Relaxed structures from a DFT study of an O vacancy holding one H in amorphous In-Si oxide (In:Si = 5:1)

They can include metastable forms and reference structures, such as a clean host or a free molecule. Learned potentials proposed many of the starting structures, and made any amorphous part.

A periodic cell (HIn50O94Si10, charge +1), relaxed in r2SCAN:
155
Lattice="12.6622 0 0 0 12.6622 0 0 0 12.6622" pbc="T T T"
O 0.421 2.844 0.039
O 7.969 6.236 0.093
Si 11.744 6.58 0.086
O 8.119 2.318 0.18
Si 11.471 2.542 0.179
O 0.288 5.486 0.208
O 1.698 9.94 0.193
O 9.325 8.437 0.294
O 5.3 9.442 0.28
O 4.906 12.143 0.305
O 11.146 0.961 0.363
O 1.333 0.082 0.545
O 11.599 10.748 0.582
In 3.552 10.592 0.738
O 9.024 11.822 0.678
In 6.952 11.209 0.771
O 5.716 2.566 0.874
In 4.009 3.979 1.045
O 3.082 2.09 1.117
O 5.637 5.347 1.053
In 0.147 9.213 1.434
Si 7.181 2.076 1.504
Si 2.518 6.912 1.512
O 11.13 3.379 1.558
O 11.118 6.725 1.586
O 6.868 0.521 1.838
O 2.427 5.272 1.825
In 8.974 7.117 1.844
In 0.45 4.297 1.929
In 10.777 12.279 1.906
In 4.676 0.862 1.982
O 1.21 7.541 2.214
In 5.546 8.53 2.341
In 1.41 1.004 2.393
O 3.821 7.249 2.463
O 7.008 10.062 2.479
O 7.646 3.104 2.648
O 3.98 10.012 2.637
O 7.057 7.066 2.823
In 6.677 4.965 2.877
O 3.076 12.561 2.945
O 9.514 1.249 3.097
O 12.32 0.203 3.184
O 1.37 2.905 3.228
In 9.789 3.348 3.222
O 4.599 4.301 3.202
O 9.09 5.302 3.173
O 12.213 9.26 3.395
O 9.613 11.436 3.446
In 11.911 7.133 3.604
O 12.577 5.234 3.716
O 9.814 7.819 3.821
O 5.194 1.682 3.857
In 3.382 5.834 3.911
Si 9.023 0.143 4.17
In 3.479 11.047 4.334
In 10.401 9.749 4.432
In 6.91 10.493 4.47
O 5.546 8.828 4.574
O 7.489 12.576 4.59
In 3.764 2.931 4.653
O 7.092 4.941 4.911
In 8.618 6.429 4.948
O 11.028 2.932 4.958
In 0.48 3.699 5.035
In 11.868 0.432 5.215
O 2.491 4.532 5.27
O 2.934 9.15 5.363
O 4.26 6.773 5.548
O 8.614 9.994 5.541
O 11.734 10.978 5.532
O 5.226 11.406 5.492
O 9.806 0.329 5.613
In 5.847 0.855 5.64
O 0.934 1.541 5.602
Si 4.414 8.4 5.642
O 1.911 11.753 5.623
O 12.056 7.879 5.699
In 0.734 9.768 5.797
O 3.535 1.263 5.944
O 4.971 3.929 6.231
Si 6.594 4.142 6.235
H 7.622 7.486 6.23
Si 2.107 0.59 6.275
O 7.206 2.609 6.257
O 10.238 5.953 6.288
Si 11.041 7.254 6.862
In 10.643 3.376 6.969
O 12.636 4.171 7.021
In 9.303 11.343 6.974
In 3.68 5.354 7.126
O 4.89 8.799 7.162
O 10.038 8.46 7.343
O 7.109 5.132 7.37
O 2.328 6.872 7.581
O 6.09 0.348 7.652
O 11.69 1.606 7.747
In 5.368 10.989 7.667
In 7.975 8.349 7.808
O 0.918 9.629 7.843
O 1.8 0.65 7.874
O 7.586 10.404 7.991
In 7.594 1.864 8.211
O 2.462 3.949 8.208
In 2.928 8.776 8.203
O 3.356 10.83 8.187
O 10.957 11.072 8.166
O 11.887 7.064 8.254
O 8.863 0.23 8.434
In 0.796 5.697 8.404
In 0.794 2.522 8.468
O 9.373 3.192 8.555
In 11.644 9.268 8.945
In 10.979 0.23 9.142
O 4.651 5.371 9.136
In 1.657 11.563 9.101
O 6.263 3.023 9.322
In 6.83 5.228 9.36
In 3.892 3.365 9.685
O 12.389 4.225 9.665
O 7.202 7.813 9.654
O 8.814 5.702 9.802
O 5.676 10.834 9.824
In 7.848 11.495 9.826
O 0.142 0.041 10.167
In 10.329 4.389 10.169
O 3.537 8.449 10.223
O 1.873 2.579 10.314
O 1.579 6.33 10.338
O 10.078 9.024 10.304
O 0.538 9.956 10.349
O 9.865 12.001 10.731
In 3.733 6.384 10.807
In 4.839 12.403 10.823
O 7.116 0.524 10.945
O 2.766 12.088 10.916
O 4.415 1.778 10.988
In 5.891 8.974 10.956
In 9.047 7.336 11.101
In 1.14 4.397 11.277
In 1.558 8.362 11.279
In 6.415 2.476 11.399
O 6.488 4.556 11.375
O 10.545 2.802 11.518
O 10.747 6.054 11.601
O 5.614 6.937 11.623
O 7.605 10.276 11.565
O 3.348 4.437 11.665
In 2.329 1.346 11.897
In 0.394 11.499 11.877
In 9.208 0.808 12.012
In 9.8 10.211 12.068
Si 6.471 5.801 12.413
O 12.4 8.025 12.361
O 2.805 7.283 12.653

A periodic cell (HIn50O94Si10, charge +1), relaxed in HSE06:
155
Lattice="12.6622 0 0 0 12.6622 0 0 0 12.6622" pbc="T T T"
O 0.365 2.882 0.037
O 7.973 6.212 0.081
Si 11.723 6.582 0.073
O 8.089 2.295 0.186
Si 11.42 2.583 0.18
O 0.276 5.504 0.208
O 1.719 9.943 0.203
O 9.283 8.442 0.281
O 5.31 9.428 0.3
O 4.894 12.125 0.321
O 11.089 1.007 0.382
O 1.3 0.126 0.488
O 11.602 10.752 0.521
O 9.025 11.814 0.682
In 3.575 10.553 0.761
In 6.957 11.213 0.795
O 5.696 2.546 0.881
In 4.003 3.985 1.048
O 5.641 5.323 1.04
O 3.077 2.099 1.104
In 0.138 9.212 1.396
Si 7.159 2.068 1.514
O 11.075 3.424 1.549
Si 2.512 6.908 1.514
O 11.075 6.706 1.56
O 2.418 5.267 1.822
In 8.943 7.113 1.828
O 6.851 0.516 1.856
In 0.413 4.307 1.916
In 10.783 12.258 1.864
In 4.662 0.865 1.98
O 1.208 7.556 2.191
In 1.413 1.014 2.335
In 5.531 8.538 2.371
O 3.806 7.24 2.476
O 6.975 10.095 2.508
O 7.624 3.098 2.649
O 3.975 10.019 2.666
O 7.022 7.081 2.768
In 6.679 4.983 2.872
O 3.065 12.571 2.922
O 12.387 0.062 3.095
O 9.556 1.249 3.126
O 1.227 2.871 3.193
In 9.755 3.359 3.218
O 4.598 4.302 3.205
O 9.026 5.305 3.159
O 12.097 9.201 3.283
O 9.684 11.432 3.449
In 11.88 7.118 3.56
O 12.638 5.275 3.701
O 9.782 7.782 3.832
O 5.19 1.66 3.869
In 3.353 5.814 3.904
Si 9.126 0.133 4.202
In 3.464 11.089 4.337
In 10.385 9.701 4.414
In 6.919 10.501 4.492
O 5.543 8.83 4.598
In 3.82 2.949 4.694
O 7.604 12.573 4.683
O 7.071 4.978 4.914
O 10.945 3.132 4.958
In 0.429 3.694 5.014
In 8.643 6.397 4.976
In 12.047 0.121 5.113
O 2.479 4.491 5.242
O 2.918 9.171 5.335
O 4.197 6.785 5.539
O 8.634 10.019 5.535
O 11.824 10.776 5.51
O 5.233 11.422 5.47
O 9.997 0.27 5.6
In 5.899 0.849 5.615
O 0.842 1.507 5.618
Si 4.39 8.404 5.639
O 1.878 11.784 5.614
O 12.093 7.842 5.678
In 0.806 9.608 5.848
O 3.492 1.29 5.928
O 4.968 3.967 6.245
Si 6.59 4.169 6.236
Si 2.077 0.62 6.276
O 7.188 2.635 6.252
O 10.233 5.999 6.314
H 7.644 7.507 6.283
Si 11.062 7.281 6.86
In 10.663 3.341 6.982
O 12.654 4.164 7.021
In 9.302 11.356 6.98
In 3.666 5.363 7.14
O 4.851 8.812 7.156
O 10.077 8.499 7.34
O 7.098 5.155 7.37
O 6.103 0.351 7.615
O 2.336 6.88 7.608
In 5.366 11.009 7.667
In 8.023 8.37 7.839
O 1.793 0.676 7.876
O 11.674 1.696 7.933
O 0.957 9.613 7.878
O 7.592 10.42 7.989
O 10.973 11.088 8.142
In 7.611 1.87 8.186
O 2.471 3.962 8.228
O 11.914 7.1 8.243
O 3.366 10.833 8.184
In 2.958 8.776 8.259
O 8.86 0.235 8.417
In 0.79 5.712 8.41
In 0.802 2.56 8.487
O 9.339 3.24 8.522
In 11.665 9.295 8.956
In 1.686 11.581 9.092
In 10.986 0.214 9.163
O 4.666 5.346 9.15
O 6.307 2.99 9.334
In 6.852 5.122 9.357
In 3.865 3.387 9.719
O 12.385 4.279 9.676
O 7.287 7.921 9.706
O 8.787 5.695 9.822
O 5.673 10.842 9.825
In 7.83 11.511 9.824
In 10.319 4.394 10.151
O 3.554 8.438 10.248
O 0.149 12.634 10.156
O 1.856 2.603 10.336
O 1.604 6.328 10.341
O 10.113 9.031 10.315
O 0.579 9.922 10.354
O 9.829 12.021 10.725
In 3.755 6.38 10.817
In 4.852 12.4 10.85
O 2.787 12.112 10.895
O 7.087 0.513 10.96
O 4.415 1.783 10.968
In 5.926 8.987 10.984
In 9.042 7.344 11.091
In 1.124 4.418 11.287
In 1.566 8.334 11.291
In 6.405 2.462 11.406
O 6.471 4.535 11.377
O 10.501 2.828 11.514
O 10.743 6.068 11.574
O 5.637 6.931 11.609
O 7.592 10.322 11.583
O 3.339 4.445 11.674
In 2.342 1.349 11.874
In 0.436 11.468 11.859
In 9.188 0.801 12.026
In 9.787 10.209 12.057
Si 6.476 5.788 12.405
O 12.395 8.019 12.354
O 2.815 7.274 12.658

A periodic cell (In50O95Si10), relaxed in r2SCAN:
155
Lattice="12.6622 0 0 0 12.6622 0 0 0 12.6622" pbc="T T T"
O 0.424 2.854 0.038
Si 11.738 6.626 0.039
O 2.785 7.224 0.008
O 8.128 2.293 0.149
Si 11.479 2.516 0.184
O 0.267 5.494 0.184
O 9.255 8.392 0.198
O 5.277 9.386 0.336
O 1.834 9.965 0.31
O 4.935 12.078 0.307
O 11.117 0.953 0.393
O 1.216 0.16 0.507
O 11.723 10.742 0.605
O 9.091 11.747 0.659
O 5.71 2.508 0.828
In 7.028 11.119 0.789
In 3.967 3.962 1.003
O 5.586 5.29 0.982
O 3.079 2.063 1.111
In 3.631 10.611 1.061
Si 7.172 2.008 1.452
O 10.975 6.552 1.482
Si 2.444 6.885 1.535
O 11.16 3.349 1.564
In 8.907 7.068 1.746
O 6.885 0.449 1.774
O 2.424 5.253 1.838
In 4.671 0.808 1.938
In 0.466 4.287 1.907
In 0.474 9.486 1.859
In 10.803 12.198 1.923
O 1.096 7.47 2.202
In 5.661 8.424 2.293
In 1.43 0.923 2.413
O 7.255 9.88 2.424
O 3.721 7.359 2.5
O 7 6.9 2.647
O 7.595 2.981 2.652
O 3.06 12.292 2.709
In 6.68 4.84 2.782
O 4.536 10.144 2.864
O 9.49 1.219 3.034
O 11.547 9.113 3.032
O 9.03 5.152 3.125
O 12.301 0.231 3.21
In 9.811 3.271 3.187
O 4.587 4.324 3.173
O 1.462 2.869 3.251
In 11.712 7.076 3.447
O 9.499 11.446 3.42
O 12.446 5.182 3.666
O 5.059 1.659 3.788
O 9.53 7.667 3.763
O 1.457 9.915 3.774
In 3.548 5.941 3.978
Si 8.895 0.15 4.1
In 6.733 10.518 4.321
In 10.078 9.638 4.362
In 3.284 10.797 4.401
In 3.637 2.959 4.54
O 7.336 12.597 4.451
O 5.875 8.568 4.61
O 11.07 2.813 4.935
O 6.964 4.995 4.853
In 8.621 6.23 4.932
In 0.48 3.731 5.008
In 11.701 0.594 5.198
O 2.469 4.643 5.208
O 8.407 10.03 5.547
O 11.386 11.082 5.457
O 5.133 11.359 5.504
O 9.594 0.433 5.572
In 5.717 0.84 5.578
O 0.883 1.573 5.64
O 11.588 7.912 5.58
In 0.465 10.002 5.59
O 4.51 6.647 5.712
O 1.899 11.792 5.739
Si 4.861 8.249 5.811
O 3.433 9.034 5.84
O 3.482 1.33 5.895
O 10.348 5.541 6.126
O 7.191 2.669 6.198
O 4.905 3.874 6.186
Si 6.507 4.166 6.184
Si 2.077 0.642 6.29
Si 10.726 7.051 6.69
O 9.176 7.639 6.762
In 10.631 3.416 6.929
In 9.257 11.396 6.879
O 12.65 4.172 7.004
In 3.582 5.27 7.125
O 5.581 8.658 7.245
O 7.021 5.239 7.276
O 2.177 6.794 7.501
O 6.091 0.368 7.569
O 0.798 9.613 7.626
O 11.652 1.57 7.709
In 5.395 11.007 7.661
In 7.617 8.434 7.832
O 1.85 0.706 7.907
In 2.754 8.746 7.994
O 7.623 10.493 8.036
In 7.629 1.844 8.102
O 11.544 7.133 8.112
O 10.845 10.936 8.129
O 2.465 3.827 8.164
O 3.385 10.724 8.183
O 8.889 0.233 8.43
In 0.752 2.529 8.43
In 0.585 5.782 8.376
O 9.348 3.212 8.505
In 11.745 9.267 8.949
In 10.982 0.132 9.09
O 4.611 5.308 9.096
In 1.738 11.593 9.078
O 6.313 2.966 9.264
In 6.809 5.106 9.29
O 12.316 4.242 9.602
In 3.827 3.322 9.679
O 8.748 5.649 9.784
O 7.221 7.86 9.754
O 5.66 10.822 9.83
In 7.888 11.477 9.868
O 3.416 8.382 10.082
O 0.126 12.589 10.111
In 10.276 4.368 10.177
O 1.783 2.577 10.31
O 1.475 6.322 10.281
O 10.165 9 10.266
O 0.669 9.919 10.285
In 3.669 6.372 10.724
O 9.89 11.958 10.729
O 2.736 12.133 10.901
In 4.824 12.36 10.876
O 7.115 0.48 10.97
O 4.404 1.759 10.958
In 9.028 7.33 11.018
In 5.874 8.977 11.007
In 1.07 4.413 11.237
In 6.421 2.435 11.347
O 6.388 4.516 11.307
In 1.552 8.345 11.37
O 10.567 2.795 11.515
O 10.795 6.11 11.476
O 3.282 4.429 11.62
O 5.534 6.917 11.586
O 7.611 10.246 11.574
In 2.282 1.372 11.893
In 0.484 11.431 11.869
In 9.23 0.756 12.026
In 9.936 10.144 12.092
Si 6.407 5.769 12.34
O 12.411 8.075 12.428
O 7.919 6.172 12.655

A periodic cell (HIn50O94Si10, charge -1), relaxed in r2SCAN:
155
Lattice="12.6622 0 0 0 12.6622 0 0 0 12.6622" pbc="T T T"
Si 11.667 6.571 0.026
O 8.136 2.377 0.068
O 0.437 2.818 0.063
O 0.08 5.37 0.141
Si 11.462 2.598 0.201
O 9.176 8.494 0.222
O 5.26 9.345 0.293
O 1.744 9.882 0.315
O 4.956 12.044 0.325
O 11.049 1.032 0.356
O 1.113 0.118 0.501
O 11.636 10.667 0.643
O 5.719 2.532 0.725
O 9.057 11.818 0.671
O 5.581 5.324 0.817
In 6.995 11.205 0.772
In 3.996 3.872 0.851
O 3.071 1.943 1.015
In 3.583 10.545 0.988
Si 7.205 2.186 1.403
O 2.381 5.123 1.369
Si 2.724 6.72 1.454
O 10.976 6.723 1.502
In 0.202 9.051 1.539
O 11.17 3.388 1.623
O 6.936 0.626 1.791
In 8.868 7.179 1.752
In 4.709 0.83 1.903
In 0.531 4.264 1.908
In 10.842 12.3 1.863
O 1.478 7.424 2.282
In 5.562 8.386 2.316
In 1.494 0.913 2.37
O 7.654 3.338 2.455
O 3.934 6.931 2.538
O 6.941 10.041 2.464
O 7.02 6.93 2.645
O 3.085 12.185 2.645
In 6.296 4.995 2.812
O 4.001 9.687 2.806
O 4.461 4.151 2.888
O 9.421 1.365 3.112
O 12.325 0.279 3.176
O 1.51 2.849 3.259
In 9.771 3.412 3.277
O 9.546 11.548 3.347
O 12.054 8.993 3.394
O 9.616 5.418 3.65
O 0.079 5.312 3.654
In 11.358 6.817 3.683
O 9.507 7.937 3.727
O 4.973 1.647 3.757
Si 8.914 0.211 4.121
In 10.261 9.8 4.232
In 2.493 6.975 4.254
In 3.586 3.151 4.409
In 3.307 10.794 4.383
In 6.858 10.497 4.458
O 7.376 12.589 4.509
O 7.068 4.935 4.742
O 5.975 8.577 4.705
O 11.082 2.916 4.992
In 0.507 3.763 5.028
O 2.21 8.979 4.978
O 2.392 4.864 5.147
In 11.758 0.579 5.185
In 8.5 6.513 5.237
O 11.57 11.023 5.403
O 5.103 11.332 5.403
In 5.63 0.848 5.522
O 4.169 6.82 5.485
O 8.608 10.051 5.496
O 1.928 11.864 5.548
O 9.695 0.377 5.57
O 0.851 1.607 5.64
O 11.992 7.63 5.682
In 0.405 9.642 5.699
O 3.439 1.492 5.864
O 7.13 2.507 6.029
O 4.944 3.932 6.038
Si 6.571 4.055 6.022
Si 5.301 7.858 5.97
Si 2.09 0.679 6.22
O 10.271 5.81 6.567
H 6.147 6.923 6.725
In 9.346 11.349 6.929
In 10.632 3.542 6.983
O 0.01 4.196 7.021
In 3.629 5.305 6.96
Si 11.081 7.167 6.98
O 4.826 8.915 7.111
O 7.245 4.896 7.2
O 10.192 8.488 7.39
O 6.024 0.345 7.509
O 2.314 6.855 7.524
In 8.055 8.316 7.607
In 5.358 10.993 7.62
O 1.82 0.682 7.839
O 11.632 1.661 7.765
O 0.853 9.674 7.752
O 7.596 10.421 7.914
In 7.587 1.83 8.009
O 2.468 3.92 8.136
In 2.865 8.789 8.062
O 3.324 10.835 8.136
O 10.999 11.123 8.131
O 11.97 7.073 8.347
O 8.838 0.226 8.401
In 0.766 2.534 8.409
In 0.837 5.682 8.425
O 9.318 3.192 8.534
In 11.684 9.301 8.94
O 4.705 5.317 8.959
In 1.627 11.564 9.033
In 10.965 0.257 9.141
O 6.225 2.917 9.18
In 6.87 5.051 9.179
In 3.886 3.294 9.574
O 7.357 8.079 9.615
O 12.378 4.248 9.655
O 8.767 5.74 9.69
O 5.649 10.835 9.78
In 7.832 11.458 9.776
In 10.304 4.457 10.148
O 3.54 8.407 10.104
O 0.125 12.603 10.171
O 1.816 2.557 10.264
O 0.642 9.866 10.344
O 1.63 6.294 10.357
O 10.189 9.088 10.351
In 3.804 6.343 10.65
O 9.847 12.021 10.707
O 4.383 1.707 10.897
In 5.902 8.983 10.936
O 2.707 12.037 10.92
In 4.785 12.327 10.861
O 7.101 0.462 10.956
In 8.969 7.432 10.971
O 6.572 4.477 11.222
In 6.397 2.407 11.273
In 1.149 4.382 11.277
In 1.676 8.318 11.324
O 5.719 6.876 11.382
O 10.585 2.937 11.538
O 3.406 4.375 11.462
O 10.697 6.2 11.464
O 7.578 10.324 11.563
In 2.193 1.281 11.824
In 0.455 11.345 11.882
In 9.162 0.796 11.996
In 9.833 10.238 12.07
Si 6.517 5.739 12.248
O 12.499 7.959 12.432
O 7.998 6.19 12.647
O 2.992 7.273 12.633

A periodic cell (HIn50O94Si10, charge -1), relaxed in HSE06:
155
Lattice="12.6622 0 0 0 12.6622 0 0 0 12.6622" pbc="T T T"
Si 11.642 6.555 0.041
O 8.124 2.369 0.051
O 0.417 2.831 0.084
Si 11.443 2.621 0.215
O 0.065 5.366 0.161
O 9.179 8.518 0.203
O 5.252 9.336 0.294
O 1.754 9.878 0.331
O 4.964 12.036 0.334
O 11.018 1.057 0.355
O 1.11 0.136 0.463
O 11.65 10.673 0.611
O 5.719 2.531 0.717
O 9.067 11.816 0.665
In 4.002 3.88 0.849
O 5.588 5.319 0.802
In 7.007 11.222 0.787
O 3.085 1.945 0.996
In 3.595 10.537 0.993
Si 7.205 2.195 1.394
O 2.38 5.112 1.386
Si 2.716 6.708 1.457
O 10.907 6.673 1.495
In 0.213 9.047 1.536
O 11.16 3.388 1.646
In 8.839 7.24 1.733
O 6.937 0.637 1.786
In 10.86 12.289 1.827
In 4.713 0.836 1.893
In 0.527 4.254 1.916
In 1.513 0.916 2.329
O 1.483 7.412 2.295
In 5.554 8.396 2.312
O 7.664 3.345 2.437
O 3.933 6.933 2.529
O 6.924 10.058 2.468
O 6.999 6.94 2.596
O 3.087 12.184 2.616
In 6.314 5 2.794
O 4.004 9.693 2.809
O 4.492 4.133 2.877
O 12.353 0.26 3.117
O 9.428 1.368 3.137
O 1.513 2.83 3.259
In 9.789 3.405 3.309
O 12.002 8.931 3.336
O 9.595 11.546 3.334
O 0.035 5.28 3.647
In 11.32 6.788 3.669
O 9.476 7.921 3.721
O 4.944 1.621 3.756
O 9.622 5.384 3.755
Si 8.947 0.192 4.123
In 2.521 6.994 4.237
In 10.266 9.775 4.222
In 3.585 3.164 4.395
In 3.308 10.807 4.372
In 6.864 10.489 4.465
O 7.414 12.575 4.523
O 7.044 4.958 4.737
O 5.975 8.58 4.719
O 2.191 8.989 4.933
O 11.092 2.911 5.013
In 0.498 3.755 5.025
In 11.801 0.486 5.108
O 2.383 4.875 5.126
In 8.511 6.492 5.297
O 11.634 10.975 5.339
O 5.108 11.332 5.386
In 5.634 0.841 5.503
O 4.15 6.842 5.504
O 8.629 10.078 5.48
O 1.964 11.887 5.541
O 9.756 0.338 5.56
O 0.809 1.577 5.651
O 11.949 7.648 5.674
In 0.412 9.586 5.726
O 3.414 1.536 5.856
O 7.097 2.524 6.027
O 4.923 3.956 6.022
Si 6.545 4.073 6.01
Si 5.293 7.869 5.983
Si 2.087 0.697 6.216
O 10.286 5.812 6.621
H 6.123 6.93 6.748
In 9.311 11.357 6.938
In 10.666 3.522 6.995
O 0.035 4.188 7.022
In 3.609 5.302 6.957
Si 11.079 7.178 6.997
O 4.813 8.932 7.113
O 7.207 4.915 7.189
O 10.192 8.486 7.433
O 6.027 0.337 7.476
O 2.325 6.848 7.559
In 8.061 8.311 7.627
In 5.349 11.001 7.62
O 1.829 0.693 7.836
O 0.867 9.675 7.759
O 11.634 1.713 7.895
O 7.59 10.421 7.918
In 7.593 1.836 7.984
In 2.87 8.783 8.096
O 10.986 11.122 8.098
O 2.473 3.92 8.155
O 3.329 10.825 8.151
O 12.01 7.106 8.333
O 8.823 0.23 8.392
In 0.783 2.546 8.426
In 0.833 5.685 8.436
O 9.302 3.222 8.498
In 11.695 9.32 8.942
O 4.707 5.289 8.973
In 1.656 11.577 9.032
In 10.973 0.229 9.14
O 6.268 2.901 9.186
In 6.885 5.005 9.173
In 3.87 3.317 9.6
O 7.4 8.13 9.647
O 12.373 4.277 9.661
O 8.754 5.731 9.708
O 5.644 10.839 9.789
In 7.812 11.473 9.775
In 10.3 4.459 10.138
O 3.506 8.386 10.112
O 0.125 12.532 10.153
O 1.799 2.568 10.287
O 1.628 6.276 10.369
O 10.227 9.094 10.365
O 0.66 9.834 10.355
In 3.8 6.339 10.644
O 9.822 12.042 10.695
O 4.392 1.717 10.873
O 2.733 12.059 10.912
In 4.807 12.336 10.878
O 7.077 0.461 10.962
In 8.991 7.436 10.964
In 5.941 8.993 10.962
O 6.566 4.483 11.217
In 6.399 2.413 11.269
In 1.126 4.386 11.291
In 1.656 8.284 11.333
O 5.705 6.885 11.368
O 3.392 4.382 11.474
O 10.702 6.205 11.454
O 10.579 2.979 11.557
O 7.571 10.36 11.576
In 2.214 1.283 11.814
In 0.491 11.325 11.874
In 9.149 0.789 12.004
In 9.84 10.251 12.053
Si 6.51 5.753 12.231
O 12.49 7.937 12.468
O 7.98 6.23 12.626
O 2.971 7.257 12.638

A periodic cell (HIn50O94Si10, charge +1), relaxed in r2SCAN:
155
Lattice="12.6622 0 0 0 12.6622 0 0 0 12.6622" pbc="T T T"
O 2.793 7.262 0.013
O 0.417 2.828 0.057
O 7.991 6.263 0.119
Si 11.778 6.56 0.118
O 8.145 2.328 0.165
Si 11.456 2.533 0.175
O 0.322 5.47 0.244
O 1.709 9.952 0.213
O 11.132 0.947 0.327
O 9.386 8.441 0.326
O 5.269 9.489 0.279
O 4.911 12.161 0.309
O 1.333 0.089 0.523
O 11.614 10.748 0.587
In 6.945 11.198 0.723
O 9.017 11.802 0.653
In 3.529 10.66 0.836
O 5.745 2.568 0.868
O 3.098 2.093 1.125
In 4.046 3.982 1.066
O 5.692 5.32 1.107
Si 7.218 2.088 1.499
Si 2.515 6.881 1.533
In 0.17 9.228 1.465
O 11.128 3.353 1.562
O 11.118 6.692 1.601
O 6.907 0.531 1.827
In 0.499 4.206 1.923
O 2.437 5.242 1.852
In 8.996 7.135 1.9
In 10.771 12.297 1.888
In 4.718 0.88 1.959
O 1.21 7.513 2.241
In 5.54 8.529 2.31
In 1.451 0.968 2.389
O 3.835 7.215 2.46
O 6.96 10.103 2.461
O 7.677 3.111 2.65
O 3.913 9.905 2.684
O 7.061 7.114 2.821
O 3.114 12.445 2.805
In 6.738 4.987 2.922
O 9.545 1.274 3.115
O 12.335 0.212 3.157
O 4.626 4.287 3.22
O 1.486 2.858 3.282
In 9.818 3.4 3.25
O 9.049 5.34 3.257
O 12.275 9.243 3.446
O 9.619 11.455 3.432
In 11.97 7.076 3.57
O 12.487 5.11 3.658
O 5.153 1.664 3.844
In 3.428 5.825 3.927
O 9.882 7.834 3.862
Si 9.037 0.163 4.172
In 3.514 11.048 4.335
In 10.439 9.79 4.428
In 6.91 10.525 4.444
In 3.693 2.921 4.602
O 5.573 8.828 4.576
O 7.5 12.609 4.601
O 11.044 2.895 4.977
In 0.48 3.695 5.049
O 7.05 5.017 4.963
In 8.55 6.568 5.084
In 11.873 0.42 5.193
O 2.47 4.562 5.275
O 2.986 9.15 5.434
O 8.614 10.01 5.5
O 11.818 10.977 5.508
O 5.24 11.429 5.493
O 9.818 0.302 5.622
In 5.845 0.906 5.632
O 0.918 1.534 5.63
O 4.29 6.76 5.568
O 12.486 7.562 5.633
Si 4.449 8.382 5.635
O 1.947 11.757 5.591
In 0.784 9.711 5.733
O 3.523 1.276 5.925
O 4.932 3.905 6.217
O 10.33 5.931 6.235
Si 2.11 0.585 6.269
O 7.205 2.662 6.271
Si 6.545 4.176 6.256
Si 11.296 7.147 6.687
H 9.477 8.561 6.686
O 10.449 8.598 6.753
In 10.645 3.378 6.972
O 12.633 4.184 7.034
In 9.163 11.356 6.983
In 3.656 5.319 7.132
O 4.994 8.741 7.162
O 6.982 5.188 7.413
In 7.219 8.119 7.489
O 6.062 0.413 7.644
O 2.335 6.857 7.608
In 5.374 11.058 7.677
O 11.674 1.611 7.784
O 0.918 9.632 7.805
O 1.817 0.633 7.872
O 7.482 10.346 7.955
O 3.37 10.783 8.15
O 10.84 11.009 8.145
In 7.577 1.907 8.226
O 2.443 3.925 8.217
O 11.875 7.108 8.215
In 2.927 8.751 8.206
O 8.81 0.233 8.443
In 0.792 5.697 8.438
In 0.786 2.508 8.48
O 9.355 3.232 8.545
In 11.692 9.28 8.931
In 10.955 0.177 9.107
In 1.683 11.551 9.087
O 4.594 5.361 9.165
O 6.252 3.055 9.344
In 6.785 5.363 9.416
O 6.856 7.686 9.512
In 3.892 3.362 9.694
O 12.38 4.236 9.675
O 5.649 10.848 9.839
In 7.821 11.437 9.813
O 8.803 5.739 9.853
O 0.118 12.645 10.126
In 10.312 4.394 10.168
O 3.536 8.437 10.234
O 1.858 2.574 10.325
O 10.137 8.982 10.299
O 0.575 9.934 10.338
O 1.569 6.329 10.361
O 9.845 11.969 10.71
In 3.73 6.369 10.847
In 4.841 12.417 10.843
In 5.817 8.945 10.944
O 2.763 12.106 10.891
O 7.114 0.504 10.96
O 4.42 1.789 11.007
In 9.129 7.322 11.155
In 1.134 4.391 11.29
In 1.573 8.36 11.313
In 6.432 2.495 11.396
O 6.492 4.586 11.399
O 10.551 2.809 11.506
O 7.61 10.192 11.531
O 10.799 6.033 11.616
O 3.34 4.423 11.697
O 5.578 6.945 11.74
In 2.35 1.355 11.902
In 0.406 11.491 11.864
In 9.189 0.788 11.983
In 9.817 10.202 12.055
O 12.424 8.015 12.407
Si 6.491 5.812 12.462
